Simulation summary

* SnSe₁₋ₓTeₓ (x = 0.5) [Pnma], random solid solution: HSE06 computed energy band gap 0.90 eV
* Cu₂HgSiSe₀.₄₁₇S₃.₅₈₃ [Pmn2₁], random solid solution: HSE06 computed energy band gap 1.58 eV
* CdₓSr₁₋ₓCN₂ (x = 0.5) [R3̄m], random solid solution: HSE06 computed energy band gap 3.95 eV
* Sc₂Ge₁.₃Si₀.₇O₇ [C2/m], random solid solution: HSE06 computed energy band gap 6.46 eV
* (InₓGd₁₋ₓ)₂O₃ (x = 0.25) [Ia3̄], random solid solution: HSE06 computed energy band gap 4.35 eV
* Cd0.938Rh0.062Se [P63mc], random alloy: HSE06 computed energy band gap 1.02 eV
* orthorhombic BaCa₂(CO₃)₂F₂ [Cmcm]: r²SCAN computed energy band gap 5.43 eV
* NiₓMg₁₋ₓMoO₄ (x = 0.75) [P2/c], random solid solution: HSE06 computed energy band gap 3.38 eV
* GdHoTi₂O₇ [Fd3̄m], random solid solution: HSE06 (remark: The cell didn't keep the structure that is given, since the atoms of one kind of site moved 0.10 Å together, so its values are those of a distorted form; 4f levels left out) computed energy band gap 4.48 eV
* Cu2.667Ag0.333AsS4 [Pmn21], random alloy: HSE06 computed energy band gap 0.95 eV
* monoclinic Sr₃WO₆ (tristrontium tungstate) [C2/m]: r²SCAN computed energy band gap 3.39 eV
* α-selenium dioxide: r²SCAN+rVV10 computed energy band gap 4.03 eV